First-principles data

Crystal; Case; Theory; Remark; Ga 2p binding energy relative to the average for gallium in the defect-free film [eV]
low-density amorphous structure of InGaZnO₄ at 5.24 grams per cubic centimetre; "Ga atom (neighbours O at 1.84, 1.88 and 1.88 Å; H at 1.63 Å; nearest metal In at 3.01 Å; 1.62 Å from the defect) at an O vacancy holding two H (charge +2; as one H on metal and a hydroxyl; the missing O was bonded to 1 In, 1 Ga and 1 Zn; nearest metals Ga at 1.6 Å, Zn at 2.0 Å, Zn at 3.0 Å, In at 3.0 Å and In at 3.6 Å)"; r2SCAN ΔSCF; "not checked against measurements; a learned potential made the glass; without the cell's charged background, about 0.2 eV higher per unit of positive charge"; 0.34